| formula | space group | case | functional | result |
|---|---|---|---|---|
| magnesium titanium trioxide | P$\bar{1}$ | (010) surface plane, t$_{film}$ = 9.7 Å | r2SCAN+D3(BJ) | ionization energy 7.6 eV |
| Sr2Au3Ga6 | P-62m | (10-10) surface, 20.3 Å film | r²SCAN | calculated bandgap energy 0.0 eV |